{"formula": "CH3OH(ads) → CH2OH(ads) + H(ads) on Rh(111) at a PF3 precoverage of 3.0 nm⁻²", "case": "1.01 nm² cell", "xc": "rev-vdW-DF2", "remark": "this method missed its lab check on clean surfaces' barriers; any barrier to entering the layer is left out", "transition-state energy referenced to the vapor-phase reactant [eV]": -0.11}
{"formula": "reaction Ru(cymene)(tmm)* → Ru(CH2C(CH)CH2)(cymene)* + H* on Ru(0001) precovered with 3.8 NH per nm²", "case": "1.59 nm² cell, cymene: p-cymene, tmm: trimethylenemethane", "xc": "optB88-vdW//rev-vdW-DF2", "remark": "the same calculation in rev-vdW-DF2 missed its lab check on clean surfaces' barriers; any barrier to entering the layer is left out", "transition-state energy referenced to the vapor-phase reactant [eV]": -0.45}
{"formula": "reaction Mo((CH3)3CN)2Cl2* → Mo((CH3)3CN)Cl2* + (CH3)3CN* on Mo(110) precovered with 11.4 Si per nm²", "case": "1.75 nm² cell", "xc": "r2SCAN+rVV10//rev-vdW-DF2", "remark": "the same calculation in rev-vdW-DF2 missed its lab check on clean surfaces' barriers; the barrier may be too high, as the path starts above the reactants' lowest state; the surface itself rearranges", "transition-state energy referenced to the vapor-phase reactant [eV]": -2.12}